Simulation summary

r2SCAN gives the (110) surface of Fe3Pt2Pd [P4/mmm] (7.6 Å film) a work function of 4.82 eV.

PBEsol+SOC gives the (0001) surface of Fe6Co [R-3m] (5.7 Å film) a work function of 4.15 eV.

r2SCAN+D3(BJ) gives Hf2ZrS4Se2 [C2] a volume of 23.6 Å³ per atom.

vdW-DF2 gives the (010) surface of Mo2N3 [Cm] (8.5 Å film) a work function of 4.74 eV.

r2SCAN predicts that a Sb_P center in monoclinic Y4AsPSe2 [P2/m, no. 10] (1/4 substitution) has a density of states within about 0.4 eV of the Fermi level of 0.316 states/eV per atom.

r2SCAN gives orthorhombic Hf3Fe [Cmcm, no. 63] a formation energy of -0.01 eV per atom.

HSE06 predicts that a rhombohedral MgTi2C(11-20) slab [R3m, no. 160] (6.1 Å thick film) (remark: doubtful: it includes the strain energy of another functional's geometry) has a surface energy of 2.16 J/m².

r2SCAN predicts that a Ti_Co center in hexagonal Co3Si [P63/mmc, no. 194] (1/18 substitution) has a density of states within about 0.4 eV of the Fermi level of 1.009 states/eV per atom.